DFT results

With GGA-PBEsol, we obtain for Ag_Ni in tetragonal FeNiPt2 [P4/mmm] (on 1 of 8 sublattice sites) a lattice constant a of 3.826 Å, a lattice constant c of 3.661 Å, a mean distance from the doped site to its 12 nearest neighbours of 2.723 Å and a change in volume per atom of 1.486 %.